r²SCAN+rVV10 shifted to the HSE06 gap predicts that Sr5TeSe4 in No. 87 has a direct optical absorption onset E_onset at 1 μm⁻¹ of 3.43 eV, a calculated blueshift of the absorption onset from the bandgap of 0.54 eV, a direct optical absorption onset E_onset at 10 μm⁻¹ of 3.69 eV, an absorption coefficient at 589 nm from direct transitions of 0.00 per μm and an ideal solar cell efficiency for a 0.5 μm thick absorber with direct absorption only of 1.7 %.
r²SCAN+rVV10 shifted to the HSE06 gap predicts that C9H18O5 in No. 4 has a direct optical absorption onset E_onset at 1 μm⁻¹ of 6.97 eV, a calculated blueshift of the absorption onset from the bandgap of 0.16 eV, a direct optical absorption onset E_onset at 10 μm⁻¹ of 8.01 eV, an absorption coefficient at 589 nm from direct transitions of 0.00 per μm and an ideal solar cell efficiency for a 0.5 μm thick absorber with direct absorption only of 0.0 %.
r²SCAN+rVV10 shifted to the HSE06 gap gives Rb2Cd2PdCl8 in No. 12 a direct optical absorption onset E_onset at 1 μm⁻¹ of 3.45 eV, a calculated blueshift of the absorption onset from the bandgap of 0.06 eV, a direct optical absorption onset E_onset at 10 μm⁻¹ of 4.62 eV, an absorption coefficient at 589 nm from direct transitions of 0.00 per μm and an ideal solar cell efficiency for a 0.5 μm thick absorber with direct absorption only of 0.8 %.
r²SCAN+rVV10 shifted to the HSE06 gap predicts that CsK2InBr4 in P2/m has a direct optical absorption onset E_onset at 1 μm⁻¹ of 4.08 eV, a calculated blueshift of the absorption onset from the bandgap of 0.14 eV, a direct optical absorption onset E_onset at 10 μm⁻¹ of 4.43 eV, an absorption coefficient at 589 nm from direct transitions of 0.00 per μm and an ideal solar cell efficiency for a 0.5 μm thick absorber with direct absorption only of 0.0 %.
r²SCAN shifted to the HSE06 gap gives Ag2Zr(SeO3)2F2 in No. 64 a direct optical absorption onset E_onset at 1 μm⁻¹ of 4.56 eV, a calculated blueshift of the absorption onset from the bandgap of 0.81 eV, a direct optical absorption onset E_onset at 10 μm⁻¹ of 5.16 eV, an absorption coefficient at 589 nm from direct transitions of 0.00 per μm and an ideal solar cell efficiency for a 0.5 μm thick absorber with direct absorption only of 0.0 %.
r²SCAN shifted to the HSE06 gap predicts that GdHoCu2O4 in No. 164 (remark: 4f levels left out) has a direct optical absorption onset E_onset at 1 μm⁻¹ of 4.03 eV, a calculated blueshift of the absorption onset from the bandgap of 0.10 eV, a direct optical absorption onset E_onset at 10 μm⁻¹ of 4.06 eV, an absorption coefficient at 589 nm from direct transitions of 0.00 per μm and an ideal solar cell efficiency for a 0.5 μm thick absorber with direct absorption only of 0.0 %.
r²SCAN+rVV10 shifted to the HSE06 gap gives CsAlThS4 in No. 11 a direct optical absorption onset E_onset at 1 μm⁻¹ of 3.66 eV, a calculated blueshift of the absorption onset from the bandgap of 0.43 eV, a direct optical absorption onset E_onset at 10 μm⁻¹ of 4.03 eV, an absorption coefficient at 589 nm from direct transitions of 0.00 per μm and an ideal solar cell efficiency for a 0.5 μm thick absorber with direct absorption only of 0.7 %.
r²SCAN+rVV10 shifted to the HSE06 gap predicts that hcp Xe in P63/mmc has a direct optical absorption onset E_onset at 1 μm⁻¹ of 7.41 eV, a calculated blueshift of the absorption onset from the bandgap of 0.01 eV, a direct optical absorption onset E_onset at 10 μm⁻¹ of 8.11 eV, an absorption coefficient at 589 nm from direct transitions of 0.00 per μm and an ideal solar cell efficiency for a 0.5 μm thick absorber with direct absorption only of 0.0 %.